DFT results

a-Ga₂O₃, O atom (bonded to 3 Ga; 3.68 Å from the defect) at an O vacancy (charge +2; the missing O was bonded to 3 Ga; nearest metals Ga at 2.4 Å, Ga at 2.5 Å, Ga at 2.6 Å, Ga at 3.5 Å and Ga at 3.5 Å); DFT-r2SCAN (remark: not checked against measurements; a learned potential made the glass; includes a lasting rearrangement of the glass; without the cell's charged background, about 0.2 eV higher per unit of positive charge; with the core hole its sign may differ); O 1s binding energy shift in the initial-state approximation, relative to the O mean in the pristine film: 0.12 eV; O 1s BE shift (initial state only, same atom, defective minus pristine): 0.32 eV
amorphous In-Ga-Zn oxide (In:Ga:Zn = 1:3:2), O atom (bonded to 2 Ga and 1 Zn; 3.49 Å from the defect) at interstitial H (charge +1; as a hydroxyl; nearest metals Zn at 2.5 Å, In at 2.5 Å, Ga at 2.5 Å, Zn at 2.6 Å and In at 2.7 Å); DFT-r2SCAN (remark: not checked against measurements; a learned potential made the glass; without the cell's charged background, about 0.2 eV higher per unit of positive charge; with the core hole its sign may differ); O 1s binding energy shift in the initial-state approximation, relative to the O mean in the pristine film: 0.23 eV; O 1s BE shift (initial state only, same atom, defective minus pristine): 0.21 eV